Computed values

Mo(110) (clean surface), surface Mo atom (bonded to 10 Mo, and to N of the adsorbate; level with the adsorbate-free surface's top heavy atom; one of 2 alike) beside reacted NF3 (split into N (on Mo) and 3 × F (on Mo)), surface concentration Γ = 0.89 nm⁻² by r2SCAN on r2SCAN+rVV10 geometries (remark: other products may be lower) => ground-state QTAIM charge of Mo 0.41 e, net Bader charge of the core-ionized molybdenum atom, core-hole charge included -0.04 e, spread of initial-state Mo 3d5/2 binding-energy shifts over like sites (maximum minus minimum) 0.06 eV